| Crystal | Space group | System | Method | Remark | Result |
|---|---|---|---|---|---|
| Cr3GeP | Cmcm | - | SevenNet-0 (machine-learned potential) | - | incompressibility 157 GPa |
| Al4Ir2Mn | R-3m | - | DFT-r2SCAN | - | density of states N(E) averaged over approximately EF ± 0.2 eV 0.262 states/eV per atom; spin polarization near the Fermi level -28.21 %; Hill shear modulus 85.33 GPa; isotropic Young's modulus in the Voigt–Reuss–Hill (VRH) scheme 218.9 GPa; elastic stiffness c11 307.8 GPa; elastic stiffness c12 130.7 GPa |
| C10H10AuN2Te8 | P-1 | - | r2SCAN+D3(BJ) | - | volume 17.9 Å3/atom |
| Bi2InMgMn4Pd8 | C2/m | - | DFT-HSE06 | - | density of states N(E) averaged over approximately EF ± 0.4 eV 0.275 states/eV per atom; spin polarization near the Fermi level -8.69 %; highest spin moment of any atom 4.533 Bohr magnetons |
| HfNb2S8Ta | C2/m | +1% biaxial strain in the (100) plane | vdW-DF-C09 | - | density of states N(E) averaged over approximately EF ± 0.4 eV 0.399 states/eV per atom |
| As2BaO6Sr | Cm | - | DFT-r2SCAN | - | volume 15.0 Å3/atom |
| MnCo2Tl3 | P4/mmm | - | DFT-PBEsol | - | elastic stiffness c13 79.81 GPa; elastic stiffness c33 116.1 GPa; elastic stiffness c44 38.03 GPa; highest spin moment of any atom 3.486 Bohr magnetons; ν_VRH 0.350; longitudinal wave speed cL in a polycrystal 3.200 km/s |
| Hg3Se4Te2Zn3 | Cm | -1.6% biaxial strain in the (100) plane | Stillinger-Weber (force field) | - | E_strain 3.849 meV atom⁻¹; direction-averaged in-plane stress σip (positive for tension) -1.441 GPa |
| AsSc4SnTe2 | P2/m | - | r2SCAN-L | doubtful: it includes the strain energy of another functional's geometry | formation energy from the elements -1.18 eV/atom |
| BrILi2O8 | I-4m2 | - | DFT-r2SCAN | - | electron band mass 0.86 m_e |
| Rb6O2ClBr | Cmmm | on the lattice of K6O2ClBr | DFT-HSE06 | - | computed VBM–CBM gap 1.94 eV |
| AlMnRuZr | F-43m | - | DFT (LDA) | - | net spin moment 0.47 μB/atom |